DFT results

crystal  symmetry  functional  remark  energy of mixing from Ta4Nb3 and Ta4Mo3 in the P6/mmm structure [meV/atom]
Ta4Nb2Mo  Cmmm  AM05  doubtful: it includes the strain energy of another functional's geometry  -4.077